Simulation summary

When Hg2Mn2SeTe3 [P3m1] (on the lattice of Hg2Zn2SeTe3) is calculated with r2SCAN, the mean distance to the closest neighbouring atom is 2.673 Å and the mean bond length between the Mn site and its 4 nearest neighbours is 2.699 Å.
When MoSe2 [P21/m] (-3.6% biaxial strain in the (001) plane, other dimensions held) is calculated with r2SCAN+D3(BJ), the mean distance to the closest neighbouring atom is 2.511 Å, the minimum first-shell coordination distance d_min of Se is 2.479 Å and the longest Se bond length in the first coordination shell is 2.593 Å.
We ran r2SCAN on Ge2NbSc2Ti [P-4m2] (+3% biaxial strain in the (001) plane, other dimensions held) and found that its mean distance to the closest neighbouring atom is 2.830 Å, its minimum first-shell coordination distance d_min of Sc is 2.906 Å and its longest Sc bond length in the first coordination shell is 2.908 Å.
When cubic perovskite CdF3K (on the lattice of RbCdF3) is calculated with HSE06, the mean distance to the closest neighbouring atom is 2.413 Å and the mean bond length between the K site and its 12 nearest neighbours is 3.152 Å.
When HgMgTe3Zn [Imm2] (+3.6% shear strain between [010] and [001]) is calculated with HSE06, the mean distance to the closest neighbouring atom is 2.733 Å, the minimum first-shell coordination distance d_min of Mg is 2.765 Å and the longest Mg bond length in the first coordination shell is 2.797 Å.
When Au3BrSe3Te [R3m] (on the lattice of Ag3TeSe3Br) is calculated with r2SCAN (remark: doubtful: the cell's symmetry or starting geometry may have kept it from a lower structure), the mean distance to the closest neighbouring atom is 2.628 Å and the mean bond length between the Au site and its 4 nearest neighbours is 2.693 Å.
We ran PBEsol on Ag3AuCd8Ti4 [I4/mmm] (on the lattice of Ti4Ag3AuZn8) and found that its mean distance to the closest neighbouring atom is 2.748 Å and its mean bond length between the Cd site and its 12 nearest neighbours is 2.786 Å.
When GeHfMg2O6 [R3] (+3.6% uniaxial strain along [0001], other dimensions held) is calculated with HSE06, the mean distance to the closest neighbouring atom is 1.965 Å, the minimum first-shell coordination distance d_min of O is 1.871 Å and the longest O bond length in the first coordination shell is 2.253 Å.